{"formula": "Co-Ag-Al compound CoAg2Al3", "sg": "P3m1", "case": "-2% uniaxial strain along [1-100]", "xc": "DFT (PBE)", "density of states within about 0.2 eV of the Fermi level [states/eV per atom]": 0.516, "spin polarisation near the Fermi level [%]": -17.83, "largest spin moment on one atom [μB]": 0.536, "energy relative to the unstrained cell [meV/atom]": 1.428, "uniaxial stress, positive in tension [GPa]": -1.591}
{"formula": "copper manganese tin telluride (Cu2MnSnTe4)", "sg": "I-42m", "case": "at 4 GPa", "xc": "DFT (PBEsol)", "density of states within about 0.2 eV of the Fermi level [states/eV per atom]": 0.296, "spin polarisation near the Fermi level [%]": 1.25, "largest spin moment on one atom [μB]": 3.734}
{"formula": "hafnium zirconium nitride (Hf2ZrN2)", "sg": "R-3m", "case": "+2.4% biaxial strain in the (10-10) plane, other dimensions held", "xc": "DFT (PBE)", "density of states within about 0.2 eV of the Fermi level [states/eV per atom]": 0.401, "energy relative to the unstrained cell [meV/atom]": 23.83, "mean in-plane stress, positive in tension [GPa]": 10.71}
{"formula": "thallium bismuth molybdenum oxide (TlBiMo2O6)", "sg": "Pmm2", "case": "-3% biaxial strain in the (100) plane", "xc": "DFT-LDA", "density of states within about 0.2 eV of the Fermi level [states/eV per atom]": 0.317}
{"formula": "V-Pt compound VPt3", "sg": "Pm-3m", "case": "on the lattice of FePt3", "measured": "unstrained VPt3 (phase not stated): ordered moment 1 μB (for V, 1.7 K, atomically ordered)", "xc": "DFT (PBE)", "density of states within about 0.2 eV of the Fermi level [states/eV per atom]": 1.048, "mean Fermi velocity [10⁵ m/s]": 2.698, "spin polarisation near the Fermi level [%]": 72.35, "largest spin moment on one atom [μB]": 1.402}
{"formula": "AlInSeTe2", "case": "sheet", "xc": "DFT (PBEsol)", "density of states within about 0.2 eV of the Fermi level [states/eV per atom]": 0.289}
{"formula": "WNbS2Se2", "sg": "P3m1", "case": "-1.6% biaxial strain in the (0001) plane", "xc": "PBE+D3(BJ)", "density of states within about 0.2 eV of the Fermi level [states/eV per atom]": 0.455, "energy relative to the unstrained cell [meV/atom]": 7.863, "mean in-plane stress, positive in tension [GPa]": -4.038}
{"formula": "Sc-Nb-Sn compound ScNbSn4", "sg": "F222", "case": "+3% biaxial strain in the (010) plane, other dimensions held", "xc": "revPBE", "density of states within about 0.2 eV of the Fermi level [states/eV per atom]": 0.553, "energy relative to the unstrained cell [meV/atom]": 27.03, "mean in-plane stress, positive in tension [GPa]": 5.618}